DFT results

Task: estimate the r2SCAN+rVV10 shifted to the HSE06 gap result for Li3GdI2Br4 [C2].
Answer: refractive index n for 589 nm light polarised at 51° to the c axis 1.88, refractive index along the b axis at 589 nm 1.90 and n(589 nm) at 33° from the a axis 1.93

Q: What does r2SCAN+rVV10 shifted to the HSE06 gap give for Na3Ce2ZrSe6 [C2/m, monoclinic]?
A: The refractive index along the b axis at 589 nm is 2.06, the refractive index n for 589 nm light polarised at 38° to the c axis is 2.43 and the n(589 nm) at 20° from the a axis is 2.60.

Q: What does r2SCAN+rVV10 shifted to the HSE06 gap give for NaGaCl4 [P2_12_12_1, orthorhombic]?
A: The refractive index at 589 nm for light polarized along a is 1.72, the refractive index along the b axis at 589 nm is 1.71 and the refractive index n_c at 589 nm is 1.71.

Q: What does r2SCAN+rVV10 shifted to the HSE06 gap give for CaPtCl6 [C2/c, monoclinic]?
A: The refractive index along the b axis at 589 nm is 2.15, the refractive index n for 589 nm light polarised at 38° to the c axis is 2.17 and the n(589 nm) at 38° from the a axis is 2.23.

Q: What does r2SCAN+U shifted to the HSE06 gap give for Ni2CoV2O8 [Cmce, orthorhombic]?
A: The refractive index at 589 nm for light polarized along a is 2.38, the refractive index along the b axis at 589 nm is 2.34 and the refractive index n_c at 589 nm is 2.37.

Task: estimate the r2SCAN+U shifted to the HSE06 gap result for Ho5V2O12 [P-1, triclinic].
Answer: n(589 nm) at 17° from the a axis 0.01, refractive index n for 589 nm light polarised at 17° to the c axis 2.16 and index of refraction at 589 nm for polarization perpendicular to the ac-plane 2.38

Task: estimate the r2SCAN+U shifted to the HSE06 gap result for NaLi2UCl6 [R3, rhombohedral].
Answer: n_o(589 nm) 1.77 and refractive index n_c at 589 nm 1.76

Q: What does r2SCAN shifted to the HSE06 gap give for AgZnAsS3 [Cc, monoclinic]?
A: The n(589 nm) at 48° from the a axis is 2.73, the refractive index along the b axis at 589 nm is 2.92 and the refractive index n for 589 nm light polarised at 23° to the c axis is 2.99.

Task: estimate the r2SCAN+rVV10 shifted to the HSE06 gap result for C6H11BrO2 [P2_1/c, monoclinic].
Answer: n(589 nm) at 8° from the a axis 1.57, n (λ = 589 nm, E nearly ⊥ ab) 1.67 and refractive index along the b axis at 589 nm 1.71

Task: estimate the r2SCAN shifted to the HSE06 gap result for Ba3MgRhO6 [R-3c, rhombohedral].
Answer: n_o(589 nm) 1.89 and refractive index n_c at 589 nm 0.97

Q: What does r2SCAN shifted to the HSE06 gap give for TlInF6 [P-31c]?
A: The n_o(589 nm) is 1.57 and the refractive index n_c at 589 nm is 1.59.

Q: What does r2SCAN shifted to the HSE06 gap give for La2SnO5 [Pbam, orthorhombic]?
A: The refractive index at 589 nm for light polarized along a is 2.08, the refractive index along the b axis at 589 nm is 2.17 and the refractive index n_c at 589 nm is 2.19.

Q: What does r2SCAN shifted to the HSE06 gap give for RbLi2H3 [I4/mmm, tetragonal]?
A: The n_o(589 nm) is 1.80 and the refractive index n_c at 589 nm is 1.77.

Q: What does r2SCAN shifted to the HSE06 gap give for Ca2BiSbO6 [P2_1/m, monoclinic]?
A: The refractive index along the b axis at 589 nm is 2.18, the refractive index n for 589 nm light polarised at 39° to the c axis is 2.26 and the n(589 nm) at 40° from the a axis is 2.27.

Q: What does r2SCAN+rVV10 shifted to the HSE06 gap give for Rb2MgSnTe4 [I-42m, tetragonal]?
A: The n_o(589 nm) is 2.70 and the refractive index n_c at 589 nm is 3.02.

Q: What does r2SCAN+U shifted to the HSE06 gap give for BaCoCr2O8 [C2/m, monoclinic]?
A: The refractive index n for 589 nm light polarised normal to (001) is 2.18, the refractive index along the b axis at 589 nm is 2.27 and the refractive index at 589 nm for light polarized along a is 2.28.

Task: estimate the r2SCAN+rVV10 shifted to the HSE06 gap result for C3H8Cl5N2NaO2Os [P-1].
Answer: refractive index at 589 nm in a direction 40° from the b axis 1.90, refractive index n for 589 nm light polarised at 29° to the c axis 2.00 and n(589 nm) at 22° from the a axis 2.01

Task: estimate the r2SCAN+U shifted to the HSE06 gap result for Co(SO4)2 [P1].
Answer: refractive index at 589 nm in a direction 18° from the b axis 1.83, n(589 nm) at 64° from the a axis 2.02 and n(589 nm) at 36° from the a axis 2.82

Q: What does r2SCAN shifted to the HSE06 gap give for Ca5Zr3F22 [P2_12_12, orthorhombic]?
A: The refractive index at 589 nm for light polarized along a is 1.57, the refractive index along the b axis at 589 nm is 1.55 and the refractive index n_c at 589 nm is 1.54.

Task: estimate the r2SCAN+rVV10 shifted to the HSE06 gap result for C11H12BrClN2O2 [P-1, triclinic].
Answer: n(589 nm) at 29° from the a axis 1.62, refractive index n for 589 nm light polarised at 47° to the c axis 1.78 and refractive index at 589 nm in a direction 39° from the b axis 2.05

Task: estimate the r2SCAN+U shifted to the HSE06 gap result for CoB4O7 [Cmcm].
Answer: refractive index at 589 nm for light polarized along a 1.75, refractive index along the b axis at 589 nm 1.75 and refractive index n_c at 589 nm 1.78

Task: estimate the r2SCAN shifted to the HSE06 gap result for Sr2In2O5 [C2/m, monoclinic].
Answer: refractive index along the b axis at 589 nm 1.97, refractive index n for 589 nm light polarised at 5° to the c axis 1.99 and refractive index (589 nm, nearly ⊥ bc plane) 2.00

Task: estimate the r2SCAN shifted to the HSE06 gap result for CsV2SbO8 [P-3, trigonal].
Answer: n_o(589 nm) 1.85 and refractive index n_c at 589 nm 1.94

Task: estimate the r2SCAN shifted to the HSE06 gap result for Rb2SrAg2H6 [R-3m, rhombohedral].
Answer: n_o(589 nm) 1.97 and refractive index n_c at 589 nm 1.94